When trigonal WCo4Al in P-3m1 is calculated with PBEsol, the density of electronic states g(E) within roughly 0.4 eV on either side of the Fermi level is 1.323 states/eV per atom, the spin polarization near the Fermi level is -5.22 %, the G_VRH is 101.7 GPa, the VRH Young's modulus is 269.5 GPa, the C11 is 437.7 GPa and the C12 is 174.7 GPa. When cubic TiIrCuAl in F-43m is calculated with rMS-RPBEl, the density of electronic states g(E) within roughly 0.2 eV on either side of the Fermi level is 0.763 states/eV per atom and the mean carrier speed at the Fermi energy is 3.020 10⁵ m/s. When Sb substituting for As (site 1 of 2) in In6GaP5As2 in Cm (1 in 6) is calculated with HSE06 (remark: doubtful: it includes the strain energy of another functional's geometry), the substitution energy E_sub is 0.65 eV. When Na substituting for Ru in Ru2B3 in P63/mmc (1 in 16) is calculated with BEEF-vdW, the density of electronic states g(E) within roughly 0.4 eV on either side of the Fermi level is 0.217 states/eV per atom. We ran MACE-MPA-0+D3(BJ) (machine-learned potential) on Se substituting for Br (site 3 of 3) in trigonal Sc2H2ClBr3 in P3m1 (1 of 12 replaced) and found that its substitution energy E_sub is 1.53 eV. We ran r2SCAN+SOC on hexagonal Pt2Si3 in P6_3/mmc and found that its density of electronic states g(E) within roughly 0.4 eV on either side of the Fermi level is 0.256 states/eV per atom. When tetragonal YScCu2 in P4/mmm is calculated with HSE06, the calculated electronic band gap is 0.00 eV. We ran HSE06 on neutral antisite Ir on the Si sublattice in tetragonal LaIr2GeSi in I4mm (supercell size: 25 atoms, reference: pure elements) (remark: doubtful: it includes the strain energy of another functional's geometry) and found that its ΔE_f is 2.16 eV. When rhombohedral Mg2AlBiO6 in R3 is calculated with RS-DDH, the calculated electronic gap between occupied and empty levels is 3.688 eV. When Rh substituting for Ir in hexagonal W2Ir3Co3 in P-6m2 (doped with 16.7% rhodium) is calculated with OFR2, the density of electronic states g(E) within roughly 0.4 eV on either side of the Fermi level is 0.661 states/eV per atom, the spin polarization near the Fermi level is 4.03 %, the total spin magnetic moment of the cell is 3.871 μB and the maximum site-projected spin moment is 0.781 μB. We ran HSE06 on F substituting for O (next to 1 Al and 1 Si) in trigonal Ca3Al3Si2SbO14 in P321 (1 of 42 replaced) and found that its lattice constant a is 8.029 Å, its c-axis lattice parameter is 4.968 Å, its average distance from the dopant site to its 2 nearest neighbors is 2.072 Å and its ΔV_atom/V_atom is 1.137 %. We ran SevenNet-0 (machine-learned potential) on neutral antisite Pd on the Fe sublattice (next to 10 Ni and 2 Pt) in orthorhombic Fe3PtPdNi7 in Pmm2 (supercell size: 48 atoms, reference: pure elements) and found that its ΔE_f is 0.21 eV. We ran r2SCAN on Ir2NiGa in Fm-3m and found that its density of electronic states g(E) within roughly 0.4 eV on either side of the Fermi level is 0.648 states/eV per atom, its spin polarization near the Fermi level is -54.16 % and its maximum site-projected spin moment is 1.072 μB. We ran mBEEF on a sheet of SnPt2Se6 in P-31m (2 layers) and found that its direction-averaged hole mass m_h (harmonic mean) is 1.060 m_0. When a thin (001)-oriented layer of CoNi2 (ca. 10 Å thick) is calculated with HSE06, the calculated electronic band gap is 0.00 eV. When the (100) surface of Al6AsSb5 in C2 (19.3 Å film) is calculated with r2SCAN, the valence band maximum below the vacuum level is 5.14 eV.